Q: What does r²SCAN give for Zn<sub>2</sub>CdTe<sub>3</sub> [#156]?
A: The calculated E<sub>gap</sub> is 1.34 eV.

Task: estimate the HSE06 result for TaZr<sub>3</sub>N [#221] (remark: doubtful: it includes the strain energy of another functional's geometry).
Answer: formation energy -0.74 eV/atom